{"formula": "TiN(111) covered by a complete O layer continuing the N sublattice, with H on one third of the O atoms", "case": "reaction O-H* + Mo(cht)(CO)3 → O-Mo(CO)3(cht·H)* (Mo(cht)(CO)3 = tricarbonyl(cycloheptatriene)molybdenum), 0.93 nm² cell, gas at 10 Pa", "xc": "transition-state theory on rev-vdW-DF2//r²SCAN+rVV10", "remark": "this method missed its lab check on sticking probabilities; a higher saddle may lie on the way; a lower path may exist; a structure isn't fully relaxed; crowded by its periodic images", "log10 of the reverse rate constant in s⁻¹ (250 °C)": 5.4}